First-principles data

Zr2VCN2 in P3m1, no. 156
functional: PET-OMAD-S (machine-learned potential)
lowest ω_opt(Γ) (< 0 if imaginary): 144.3 cm^-1

cuprite (cuprous oxide), uniaxial strain ∥ [001]: +1.5%, transverse dimensions constant
functional: PBE+D3(BJ)
lowest ω_opt(Γ) (< 0 if imaginary): 65.10 cm^-1

Cd6Se5Te in Cm
functional: Stillinger-Weber (force field)
lowest ω_opt(Γ) (< 0 if imaginary): 55.47 cm^-1

FeCoPd2 in F-43m, no. 216
functional: PET-OMat-S (machine-learned potential)
lowest ω_opt(Γ) (< 0 if imaginary): 136.8 cm^-1

Cd2HgSeTe2 in I-4m2, no. 119
functional: PET-OMAD-S (machine-learned potential)
lowest ω_opt(Γ) (< 0 if imaginary): 21.08 cm^-1

wurtzite indium nitride in P63mc, no. 186, ε_[1-100] = +1.5%, uniaxial
functional: vdW-DF-cx
lowest ω_opt(Γ) (< 0 if imaginary): 80.89 cm^-1

tantalum arsenide in I41md, no. 109, +1.5% isotropic strain within the (110) plane
functional: PET-OMat-S (machine-learned potential)
lowest ω_opt(Γ) (< 0 if imaginary): 118.0 cm^-1

Ge2Si3C3Sn2 in R3m, no. 160
functional: PET-OMat-S (machine-learned potential)
lowest ω_opt(Γ) (< 0 if imaginary): 56.81 cm^-1

Zn2SiGeN4 in Pc, no. 7
functional: MACE-MPA-0 (machine-learned potential)
lowest ω_opt(Γ) (< 0 if imaginary): 130.5 cm^-1

beta-indium monoselenide in P63/mmc, no. 194
functional: PBE+D3(BJ)
lowest ω_opt(Γ) (< 0 if imaginary): 17.22 cm^-1

SnSi3O8 in Immm
functional: r²SCAN
lowest ω_opt(Γ) (< 0 if imaginary): -47.83 cm^-1

In2AlN2As in Imm2, no. 44
functional: GGA-PBEsol
lowest ω_opt(Γ) (< 0 if imaginary): 99.62 cm^-1

indium fluoride in Pm-3m, no. 221, lattice fixed to that of ScF3
functional: LDA
remark: doubtful
lowest ω_opt(Γ) (< 0 if imaginary): 26.49 cm^-1

B1 hafnium carbide, -0.5% isotropic strain within the (001) plane
functional: SevenNet-0 (machine-learned potential)
lowest ω_opt(Γ) (< 0 if imaginary): 352.7 cm^-1

Hg2PCl in P3m1, no. 156, lattice fixed to that of Cd2PCl
functional: PET-MAD-S 1.6 (machine-learned potential)
lowest ω_opt(Γ) (< 0 if imaginary): 12.80 cm^-1

Sn2GeSi in P-4m2, at 3 GPa
functional: PET-MAD-S 1.6 (machine-learned potential)
lowest ω_opt(Γ) (< 0 if imaginary): 46.11 cm^-1